Formula  Case  Theory  Remark  EB(Mg 2p3/2) (adsorbate-free surface E_vac = 0, calibrated to one experimental line) [eV]
pristine MgO (100) facet  surface Mg atom (bonded to 5 O, and to F of the adsorbate; level with the adsorbate-free surface's top heavy atom) beside intact adsorbed XeF2, coverage 0.71 per nm²  r2SCAN ΔSCF on r2SCAN+rVV10 geometries  its lab check passed, but had no case like this; its calibration, in a metal, may not carry over; at best metastable, as a reacted form is lower  53.68